DFT results

Q: What does r2SCAN+rVV10 give for the (100) facet of SrBr2 (strontium bromide) [Pnma] (outermost layer Br, subsurface Br and Sr)?
A: The outer atoms move out from slab middle (Br) is -0.02 Å.